Calculations on scandium tantalate (ScTaO4) in I41md with DFT (PBEsol) yield an electron effective mass of 0.88 mₑ.

Calculations on cubic double perovskite strontium aluminum niobate with DFT (PBEsol) yield an average electronic part of the relative permittivity of 4.639, a zero-frequency electronic refractive index (directional average) of 2.154 and a birefringence Δn (n_e − n_o) of 0.000.

Calculations on LiBaSrO6I in R3 with DFT (PBEsol) (remark: without LO-TO splitting) yield a top zone-centre optical mode of 701 1/cm.

Calculations on Ba2PbF6 in Immm with HSE06 hybrid DFT yield a theoretical direct band gap of 6.765 eV.

With MACE-MPA-0 (machine-learned potential), we obtain for RuW3CN3 in Amm2 a formation energy of -0.12 eV/atom.

Calculations on bismuth oxytelluride (Bi2O2Te) in I4/mmm (uniaxially strained by +1% along [001]) with DFT (PBEsol) (remark: without LO-TO splitting) yield a top zone-centre optical mode of 395 1/cm.

Calculations on CaAgO2 in P4/mmm with HSE06 hybrid DFT yield a mean density of states in a window of roughly ±0.2 eV centred on E_F of 0.128 states/eV per atom.

Calculations on AlBAs2 in R3m (uniaxially strained by -2% along [1-100]) with CAM-B3LYP yield a volume of 17.8 Å3/atom.

With r2SCAN meta-GGA, we obtain for InGa5AlAs7 in R3m a harmonic mean of the directional hole effective masses of 0.188 mₑ.

With DFT (PBEsol), we obtain for Ti2N2O in I4/mmm (remark: doubtful: two programs disagree under PBEsol) a mean linear thermal expansivity at 300 K of 1.475 ppm/K.

With EAM (force field), we obtain for Zr6WPt in I4/mmm (under 4.5 GPa) (remark: doubtful: it relaxed to a cell whose proportions differ from the given one's by over 8%) a volume of 20.4 Å3/atom.

Calculations on Cu3Sc3SiSe8 in P-4 (biaxially strained by -2.4% in the (001) plane) with r2SCAN meta-GGA yield a volume of 24.3 Å3/atom.

Calculations on Nb2CuC in P63/mmc with DFT (PBEsol) yield a theoretical VBM–CBM gap of 0.00 eV.

With PET-OMat-S (machine-learned potential), we obtain for SrMg5 in P6/mmm a volume of 27.8 Å3/atom.

Calculations on magnesium iron hydride (Mg2FeH6) in Fm-3m (under 5 GPa) with r2SCAN meta-GGA (remark: doubtful) yield a harmonic mean of the directional hole effective masses of 6.982 mₑ.

With HSE06 hybrid DFT, we obtain for Mg2GeS4 in Fd-3m a theoretical direct band gap of 1.279 eV.